{"formula": "AlIn₂GaP₄", "sg": "P-42m", "xc": "r2SCAN meta-GGA", "ρ [g cm⁻³]": 4.083, "mean distance to the closest neighbouring atom [Å]": 2.424, "lattice parameter along the a axis [Å]": 5.666, "c [Å]": 5.704, "avg. distance from P to its 4 NNs [Å]": 2.461}
{"formula": "Pt₁₀In₂AsP", "sg": "Pmmm", "xc": "DFT (PBEsol)", "ρ [g cm⁻³]": 17.10, "mean distance to the closest neighbouring atom [Å]": 2.552, "lattice parameter along the a axis [Å]": 3.978, "b lattice parameter [Å]": 7.015, "c [Å]": 7.955, "avg. distance from In to its 12 NNs [Å]": 2.841}
{"formula": "BaSrSi₄", "sg": "C222₁", "xc": "DFT (PBE)", "ρ [g cm⁻³]": 3.803, "mean distance to the closest neighbouring atom [Å]": 2.714, "lattice parameter along the a axis [Å]": 9.376, "b lattice parameter [Å]": 9.456, "c [Å]": 6.645, "avg. distance from Ba to its 8 NNs [Å]": 3.377}
{"formula": "Ba₂SrCaZr₄O₁₂", "sg": "I4/mmm", "xc": "DFT (PBE)", "ρ [g cm⁻³]": 5.404, "mean distance to the closest neighbouring atom [Å]": 2.257, "lattice parameter along the a axis [Å]": 5.930, "c [Å]": 16.77, "avg. distance from Sr to its 12 NNs [Å]": 2.934, "avg. distance from Ca to its 12 NNs [Å]": 2.926}
{"formula": "Y₂Sc₃InN₆", "sg": "Cm", "xc": "DFT (PBE)", "ρ [g cm⁻³]": 5.490, "mean distance to the closest neighbouring atom [Å]": 2.288, "lattice parameter along the a axis [Å]": 17.20, "b lattice parameter [Å]": 3.319, "c [Å]": 5.740, "∠(a, c) of the conventional cell [°]": 109.2}
{"formula": "SrCaCd4Sb4", "sg": "P-3m1", "xc": "DFT (PBEsol)", "ρ [g cm⁻³]": 6.137, "mean distance to the closest neighbouring atom [Å]": 2.946, "lattice parameter along the a axis [Å]": 4.674, "c [Å]": 15.23, "avg. distance from Sr to its 6 NNs [Å]": 3.321, "avg. distance from Ca to its 6 NNs [Å]": 3.218}
{"formula": "CsGa₃", "sg": "I-4m2", "xc": "DFT (PBE)", "ρ [g cm⁻³]": 5.167, "mean distance to the closest neighbouring atom [Å]": 2.885, "lattice parameter along the a axis [Å]": 6.518, "c [Å]": 15.53, "avg. distance from Cs to its 16 NNs [Å]": 3.853, "experiment": "a = 6.39 Å (Ga3Rb type)"}
{"formula": "Si₇Ge", "sg": "P-43m", "xc": "r2SCAN meta-GGA", "ρ [g cm⁻³]": 2.723, "mean distance to the closest neighbouring atom [Å]": 2.367, "lattice parameter along the a axis [Å]": 5.476, "avg. distance from Si to its 4 NNs [Å]": 2.368, "avg. distance from Ge to its 4 NNs [Å]": 2.396}
{"formula": "Si₃C₂Sn", "sg": "P1", "xc": "DFT (PBEsol)", "ρ [g cm⁻³]": 4.194, "mean distance to the closest neighbouring atom [Å]": 1.855, "avg. distance from C to its 4 NNs [Å]": 1.920}
{"formula": "SrCaTiRuO₆", "sg": "Pmmm", "xc": "DFT (PBEsol)", "ρ [g cm⁻³]": 5.346, "mean distance to the closest neighbouring atom [Å]": 2.080, "lattice parameter along the a axis [Å]": 3.816, "b lattice parameter [Å]": 5.483, "c [Å]": 5.533, "avg. distance from Sr to its 12 NNs [Å]": 2.748}
{"formula": "Ta₃GeO₈", "sg": "I-42m", "xc": "DFT (PBE)", "ρ [g cm⁻³]": 8.861, "mean distance to the closest neighbouring atom [Å]": 1.978, "lattice parameter along the a axis [Å]": 5.057, "c [Å]": 10.90, "avg. distance from Ta to its 4 NNs [Å]": 1.962}
{"formula": "alpha-quartz GeO2", "sg": "P3221", "xc": "DFT (PBE)", "ρ [g cm⁻³]": 4.031, "mean distance to the closest neighbouring atom [Å]": 1.766, "lattice parameter along the a axis [Å]": 5.089, "c [Å]": 5.766, "avg. distance from Ge to its 4 NNs [Å]": 1.768, "experiment": "density = 4.228 g/cm³ (hexagonal, α-quartz type), a = 4.97, c = 5.65 Å (low-quartz structure, hexagonal)"}
{"formula": "L10 PdAu", "sg": "P4/mmm", "xc": "DFT (PBE)", "ρ [g cm⁻³]": 15.07, "mean distance to the closest neighbouring atom [Å]": 2.867, "avg. distance from Pd to its 12 NNs [Å]": 2.870, "avg. distance from Au to its 12 NNs [Å]": 2.870}
{"formula": "ScAl₄InN₆", "sg": "C2/m", "xc": "r2SCAN meta-GGA", "ρ [g cm⁻³]": 5.063, "mean distance to the closest neighbouring atom [Å]": 2.034, "lattice parameter along the a axis [Å]": 9.471, "b lattice parameter [Å]": 4.325, "c [Å]": 5.929, "∠(a, c) of the conventional cell [°]": 108.2}
{"formula": "In₃Ga₅Al₂As₁₀", "sg": "Pm", "xc": "DFT (PBE)", "ρ [g cm⁻³]": 4.886, "mean distance to the closest neighbouring atom [Å]": 2.514, "lattice parameter along the a axis [Å]": 7.208, "b lattice parameter [Å]": 4.158, "c [Å]": 17.14, "∠(a, c) of the conventional cell [°]": 98.19}
{"formula": "CsRbCl₂", "sg": "P4/mmm", "xc": "DFT (PBEsol)", "ρ [g cm⁻³]": 3.131, "mean distance to the closest neighbouring atom [Å]": 3.372, "avg. distance from Cs to its 6 NNs [Å]": 3.372, "avg. distance from Rb to its 6 NNs [Å]": 3.372}